We ran ωB97M-V//r2SCAN+rVV10 on the reaction O-H* + Ru(EtCp)2 → O-Ru(EtCp)* + EtCpH (Ru(EtCp)2 = bis(ethylcyclopentadienyl)ruthenium) at a full inhibitor layer of benzoic acid (bound by PhCOOH + OH* → C7H5O2* + H2O; 3.4 per nm²), less one molecule per cell, on a-SiO2 with a surface OH coverage of 4.1 per nm² (surface cell area 1.45 nm²) (remark: not checked against measurements; one patch of a glass that a learned potential made; the slab has a lower form) and found that its TS energy relative to separated reactants is 2.55 eV, its barrier height measured from the adsorbed state is 3.95 eV, its ΔE, separated reactants → adsorbed products is 1.79 eV and its reaction energy to the fully separated products, referenced to the separated reactants is 2.38 eV. We ran optB88-vdW//r2SCAN+rVV10 on bis(ethylcyclopentadienyl)ruthenium adsorbed on a full inhibitor layer of ethanethiol (bound by EtSH → C2H5S* + ½ H2; 5.0 per nm²) on TiN(100) (clean surface) (surface cell area 1.78 nm²) (remark: not checked against measurements) and found that its adsorption energy for molecular (undissociated) adsorption, negative if favorable is -0.80 eV. When the reaction O-H* + GaMe3 → O-GaMe2* + CH4 (GaMe3 = trimethylgallium) at a full inhibitor layer of aniline (bound by aniline + OH* → C6H6N* + H2O; 4.2 per nm²), less one molecule per cell, on a-HfO2 with a surface OH coverage of 6.7 per nm² (surface cell area 1.19 nm²) is calculated with optB88-vdW//r2SCAN+rVV10 (remark: not checked against measurements; one patch of a glass that a learned potential made), the TS energy relative to separated reactants is -0.20 eV, the barrier height measured from the adsorbed state is 0.61 eV, the TS energy on the inhibited surface relative to that on the uninhibited surface, each at its best site is 0.31 eV, the ΔE, separated reactants → adsorbed products is -2.05 eV and the reaction energy to the fully separated products, referenced to the separated reactants is -1.84 eV. When the reaction SiH(NMe2)3 → Si(NMe2)3* + H* (SiH(NMe2)3 = tris(dimethylamino)silane) at a full inhibitor layer of aniline (bound by aniline → C6H6N* + ½ H2; 2.7 per nm²), less one molecule per cell, on bare W(110) (1.48 nm² cell, gas at 10 Pa) is calculated with transition-state theory on r2SCAN+rVV10 (remark: not checked against measurements; assumes that the H is carried off; with estimated vibrations), the log10 of the site-normalised net rate (s⁻¹) at 150 °C, parallel reactions not considered is 3.3, the log10 of the site-normalised net rate (s⁻¹) at 250 °C, parallel reactions not considered is 1.9 and the log10 of the site-normalised net rate (s⁻¹) at 350 °C, parallel reactions not considered is 1.0. When tetrakis(dimethylamido)hafnium adsorbed on a full inhibitor layer of pentanenitrile (bound by BuCN → C5H8N* + ½ H2; 2.5 per nm²) on clean Ru(0001) surface (surface cell area 1.57 nm²) is calculated with rev-vdW-DF2//r2SCAN+rVV10 (remark: not checked against measurements), the adsorption energy for molecular (undissociated) adsorption, negative if favorable is -0.68 eV.